Computed values

With r2SCAN, we obtain for stannite silver zinc tin sulfide (face: (0 0 1)) a mean surface energy of the equilibrium shape of 0.47 J/m², a share of the equilibrium shape on its main form of face of 20 %, a flatness of the equilibrium shape of 1.19, an elongation of the equilibrium shape of 1, a sphericity of the equilibrium shape of 0.95 and a formation energy of a 5 nm particle of -0.395 eV per atom.

Calculations on rhombohedral Dy4HgSe2 (R-3m) (face: (0 1 8)) with r2SCAN+rVV10 yield a mean surface energy of the equilibrium shape of 0.97 J/m², a flatness of the equilibrium shape of 1, an elongation of the equilibrium shape of 1.07, a sphericity of the equilibrium shape of 0.88 and a formation energy of a 5 nm particle of -1.089 eV per atom.

With PBEsol, we obtain for hexagonal titanium diboride a mean surface energy of the equilibrium shape of 3.64 J/m², a flatness of the equilibrium shape of 1.08, an elongation of the equilibrium shape of 1, a sphericity of the equilibrium shape of 0.93 and a formation energy of a 5 nm particle of -0.880 eV per atom.

Calculations on monoclinic Ni3Si4 (C2/m) with r2SCAN yield a mean surface energy of the equilibrium shape of 1.65 J/m², a share of the equilibrium shape on its main form of face of 17 %, a flatness of the equilibrium shape of 1, an elongation of the equilibrium shape of 1.05, a sphericity of the equilibrium shape of 0.96 and a formation energy of a 5 nm particle of -0.201 eV per atom.

Calculations on hexagonal Pr2Zn2I (P6_3/mmc) with r2SCAN+rVV10 yield a mean surface energy of the equilibrium shape of 0.81 J/m², a share of the equilibrium shape on its main form of face of 34 %, a flatness of the equilibrium shape of 1.84, an elongation of the equilibrium shape of 1, a sphericity of the equilibrium shape of 0.90 and a formation energy of a 5 nm particle of -0.566 eV per atom.

With r2SCAN+rVV10, we obtain for tetragonal Y3MgZn4 (P4/mmm) a mean surface energy of the equilibrium shape of 1.27 J/m², a share of the equilibrium shape on its main form of face of 28 %, a flatness of the equilibrium shape of 1, an elongation of the equilibrium shape of 1.01, a sphericity of the equilibrium shape of 0.95 and a formation energy of a 5 nm particle of -0.098 eV per atom.

With PBEsol, we obtain for Zr2GeAsTe2 (P-4m2) a mean surface energy of the equilibrium shape of 0.46 J/m², a share of the equilibrium shape on its main form of face of 65 %, a flatness of the equilibrium shape of 4.06, an elongation of the equilibrium shape of 1, a sphericity of the equilibrium shape of 0.67 and a formation energy of a 5 nm particle of -0.796 eV per atom.

Calculations on monoclinic Mg2In6Sn (C2/m) with r2SCAN+rVV10 yield a mean surface energy of the equilibrium shape of 0.56 J/m², a flatness of the equilibrium shape of 1.04, an elongation of the equilibrium shape of 1.02, a sphericity of the equilibrium shape of 0.94 and a formation energy of a 5 nm particle of 0.072 eV per atom.

With r2SCAN, we obtain for orthorhombic ZnBeO2 (Pna2_1) a mean surface energy of the equilibrium shape of 1.47 J/m², a share of the equilibrium shape on its main form of face of 22 %, a flatness of the equilibrium shape of 1.071 and a formation energy of a 5 nm particle of -2.172 eV per atom.

Calculations on ScRuAl (Cmcm) with r2SCAN yield a mean surface energy of the equilibrium shape of 1.83 J/m², a share of the equilibrium shape on its main form of face of 19 %, a flatness of the equilibrium shape of 1.037, an elongation of the equilibrium shape of 1.08, a sphericity of the equilibrium shape of 0.97 and a formation energy of a 5 nm particle of -0.409 eV per atom.

Calculations on cubic In8BiAs7 (F-43m) with PBEsol yield a mean surface energy of the equilibrium shape of 0.49 J/m², a flatness of the equilibrium shape of 1, an elongation of the equilibrium shape of 1, a sphericity of the equilibrium shape of 0.93 and a formation energy of a 5 nm particle of -0.029 eV per atom.

Calculations on Y2ReAl3 (R-3m) with r2SCAN yield a mean surface energy of the equilibrium shape of 1.55 J/m², a share of the equilibrium shape on its main form of face of 39 %, a flatness of the equilibrium shape of 1, an elongation of the equilibrium shape of 1.21, a sphericity of the equilibrium shape of 0.97 and a formation energy of a 5 nm particle of -0.225 eV per atom.

Calculations on AlB2-type lutetium diboride with r2SCAN yield a mean surface energy of the equilibrium shape of 2.27 J/m², a flatness of the equilibrium shape of 1, an elongation of the equilibrium shape of 1.07, a sphericity of the equilibrium shape of 0.93 and a formation energy of a 5 nm particle of -0.566 eV per atom.

With r2SCAN+rVV10, we obtain for tetragonal Ti5In2Al (I4/mcm) a mean surface energy of the equilibrium shape of 1.954 J/m², a flatness of the equilibrium shape of 1.08, an elongation of the equilibrium shape of 1, a sphericity of the equilibrium shape of 0.97 and a formation energy of a 5 nm particle of -0.004 eV per atom.

With PBEsol, we obtain for orthorhombic Hf3B4 (Immm) a mean surface energy of the equilibrium shape of 2.81 J/m², a share of the equilibrium shape on its main form of face of 41.2 %, a flatness of the equilibrium shape of 1.32, an elongation of the equilibrium shape of 1.03, a sphericity of the equilibrium shape of 0.92 and a formation energy of a 5 nm particle of -0.645 eV per atom.

With r2SCAN+rVV10, we obtain for orthorhombic Rb2AuCd (Cmcm) a mean surface energy of the equilibrium shape of 0.23 J/m², a share of the equilibrium shape on its main form of face of 38 %, a flatness of the equilibrium shape of 1.027, an elongation of the equilibrium shape of 1.23, a sphericity of the equilibrium shape of 0.92 and a formation energy of a 5 nm particle of -0.066 eV per atom.